First-principles data

c-In₂O₃, Br_{O}, net spin moment: 1 μB for charge +2, 0 μB for charge +1 | HSE (remark: the host itself traps this carrier about as well) | transition level above valence band (+2/+1): 0.37 eV | transition level below conduction band (+2/+1): 2.23 eV
cubic BeTe (space group F4̄3m, cubic), shear plane (111), shear direction [11̄0], remaining stresses zero | RPBE | true shear stress (at 38.5% shear strain): 7.25 GPa | true shear stress (at 40.2% shear strain): 6.99 GPa
GaN (101̄0) slab with every top Ga bonded to one OH and every top N to one H, plus 2.0 adsorbed HCl per nm², reaction HCl(g) → HCl(surface, split or whole), A = 0.99 nm² per surface cell | RPBE//r2SCAN+rVV10 (remark: not checked against measurements) | mean reaction energy (from zero up to this coverage): -0.59 eV | mean reaction energy (from 1.0 per nm² up to this coverage): -0.02 eV
the intermediate in the aqueous cleavage of the In-N bond of In(NH2)2(NH3)-NHIn(NH2)2(NH3) (a cluster model of InN) by F⁻, 3 further explicit waters, etchant at 1 mol/L, a path on which the metal first binds the new group; at this point: with the bond whole and a new group other than water on the metal | ωB97M-V/SMD//B3LYP-D4 | In-N Wiberg bond order (bond to the leaving group): 0.37 | intrinsic atomic orbital charge on the central In: 1.43 e | intrinsic atomic orbital charge on the leaving N: -1.01 e